{"compound": "inverse spinel zinc orthostannate", "space_group": "Imma, No. 74", "system": "magnesium in an interstitial position", "method": "DFT (r2SCAN)", "ΔM_tot of the cell on adding one Mg atom [μB]": 0.00}
{"compound": "LiTaO2", "space_group": "P6_3/mmc, No. 194", "system": "magnesium in an interstitial position", "method": "DFT (r2SCAN)", "ΔM_tot of the cell on adding one Mg atom [μB]": 0.00}
{"compound": "CeMn2Ge4O12", "space_group": "P4/nbm, No. 125", "system": "magnesium in an interstitial position", "method": "r2SCAN+U", "ΔM_tot of the cell on adding one Mg atom [μB]": 0.13}